## Al$_4$TeSe$_2$S, 2D form, uniaxially strained in-plane by +1%, normal to a shortest lattice vector
PBEsol results
transverse strain in the plane: -0.224 %

## Ti2S3Se, sheet, +2% uniaxial strain along a shortest lattice vector
LDA results
transverse strain in the plane: -0.684 %